First-principles data

When intermetallic Ta2W4Mo(010) surface (space group #8) (film 9.0 angstroms in thickness) is calculated with DFT (PBEsol), the surface energy per unit area is 3.32 J/m^2.
We ran AM05 on substitutional vanadium on the Ta site in tantalum niobium aluminum boride (TaNb2AlB8) (space group #191) (1-in-4 replacement) and found that its near-Fermi-level density of states (DOS, window half-width ≈ 0.4 eV) is 0.270 states/eV per atom.
When C substituting for N (site 3 of 6) in Hf2Zr2N3 (space group Cm) (1 in 18) is calculated with DFT (r2SCAN) (remark: doubtful: this method may have relaxed the cell to another structure than the given one), the near-Fermi-level density of states (DOS, window half-width ≈ 0.4 eV) is 0.419 states/eV per atom.
We ran hybrid DFT (HSE06) on YNbN2O (space group Pmc21) and found that its calculated smallest direct gap is 3.344 eV.
When substitutional Bi on the Si site (next to 1 Mo, 5 Si, 2 V and 2 W) in ordered VW0.5Mo0.5Si4 (space group #10) (1-in-16 replacement) is calculated with hybrid DFT (HSE06) (remark: doubtful: it includes the strain energy of another functional's geometry), the energy of substitution is 3.38 eV.
When rubidium silver gallium fluoride (RbAgGaF6) (space group #5) is calculated with SevenNet-0 (machine-learned potential) (remark: doubtful), the E_f is -2.18 eV per atom.
We ran WC on intermetallic VWSn(110) surface (space group #139) (film 6.7 angstroms in thickness) (remark: doubtful: it includes the strain energy of another functional's geometry) and found that its surface energy per unit area is 2.07 J/m^2.
When Cs4Ga2H8ClF (space group I4/mmm) is calculated with hybrid DFT (HSE06), the calculated band-gap energy is 1.83 eV.
We ran hybrid DFT (HSE06) on strontium zirconium tin oxide (Sr2ZrSnO6) (space group #14) and found that its shortest interatomic distance is 2.059 Å.
We ran DFT (PBEsol) on a neutral Mn-on-Cu antisite defect in copper manganese selenide (CuMn2Se4) (space group #227) (28-atom supercell) and found that its near-Fermi-level density of states (DOS, window half-width ≈ 0.4 eV) is 0.727 states/eV per atom, its electron spin polarization in an energy window around EF is -43.87 %, its M_tot per cell is 24.17 Bohr magnetons and its largest on-site spin moment is 3.522 Bohr magnetons.
We ran DFT (r2SCAN) on the (110) surface of niobium molybdenum chromium carbide (NbMoCr2C2) (space group #99) (film 4.3 angstroms in thickness) and found that its average nearest-neighbor distance is 2.022 Å, its film thickness (nucleus to nucleus) is 2.495 Å and its shortest interatomic distance is 1.963 Å.
We ran SevenNet-l3i5 (machine-learned potential) on intermetallic MnFe2Co(11-20) surface (space group #187) (film 6.1 angstroms in thickness) and found that its surface energy per unit area is 3.09 J/m^2.